First-principles data

SiO$_2$ on fully strained Si$_{0.75}$Ge$_{0.25}$(110) (a$_∥$ = a_Si), Si dangling bond (backed by three Si, a centre of the Pb family) near the interface, 0.7 Å into the Si0.75Ge0.25 from interface 2, total charge -1, reaction: Si-H → H in one of that atom's back bonds
functional: HSE06
remark: one path at one site in one model; a carrier stays in the bands, so the reacting atoms have another charge; this method missed its lab check
ΔE‡ (forward): 1.99 eV

N3≡Ga• dangling bond near the SiO$_2$/GaN polar-face interfaces, 0.7 Å into the GaN from interface 1, the Ga face, (0001), of GaN against SiO2, total charge 0, reaction: Ga• + NH3 → Ga-NH2 + H
functional: HISS
remark: one path at one site in one model; the dangling bond's spin starts on another atom; the released atom ends up bonded, not free; only one step of a longer route, starting from an intermediate; not checked against measurements
ΔE‡ (forward): 1.52 eV
back-reaction barrier, E$_b$,rev: 0.36 eV
ΔE = E$_{final}$ − E$_{initial}$: 1.16 eV

near-interface Si dangling bond backed by three Si, SiO$_2$ on Si(001), model 3, 0.8 Å into the Si from interface 2, total charge 0, reaction: Si• + HF → Si-F + H
functional: r2SCAN+rVV10
remark: one path at one site in one model; the released atom ends up bonded, not free; not checked against measurements
ΔE‡ (forward): 1.05 eV

regular O atom near the interface of Al2O3 on cation-terminated In0.5Ga0.5As(001), 0.8 Å into the amorphous Al2O3 from interface 2, the lower cation-terminated (001) face of In0.5Ga0.5As against Al2O3, total charge +1, reaction: H in a bond of the channel → H on the interface's O
functional: r2SCAN
remark: one path at one site in one model; the bonds that change differ from those named; not checked against measurements
ΔE‡ (forward): 0.91 eV

a C dangling bond (backed by three C, a C on a Si site of the top layer) near the interface of SiO2 on the polar faces of 4H-SiC (model 4), 0.9 Å into the 4H-SiC from interface 1, the Si face, (0001), of 4H-SiC against SiO2, total charge 0, reaction: C-Cl + H2O → C-OH + HCl
functional: HISS
remark: one path at one site in one model; the bonds that change differ from those named; not checked against measurements
ΔE‡ (forward): 2.63 eV
back-reaction barrier, E$_b$,rev: 2.31 eV
ΔE = E$_{final}$ − E$_{initial}$: 0.32 eV

O vacancy close to the Al$_{0.25}$Ga$_{0.75}$N(0001)/Al$_2$O$_3$ interface, 1.1 Å into the amorphous Al2O3 from interface 1, the Ga face, (0001), of Al0.25Ga0.75N against Al2O3, total charge 0, reaction: the O vacancy + H2 → 2 H on its cations
functional: RPBE
remark: one path at one site in one model; the start was held apart, and is no minimum; a doubtful saddle; no saddle lies above both ends; not checked against measurements
ΔE‡ (forward): 0.00 eV

O vacancy near the interface of HfO$_2$/SiO$_2$ on the Si(110) substrate, 1.5 Å into the amorphous HfO2 from interface 2, the first interface of SiO2 with HfO2, total charge +1, reaction: H in the O vacancy → the vacancy + H on a nearby anion
functional: HSE06
remark: one path at one site in one model; not checked against measurements
ΔE‡ (forward): 2.42 eV
back-reaction barrier, E$_b$,rev: 0.36 eV
ΔE = E$_{final}$ − E$_{initial}$: 2.06 eV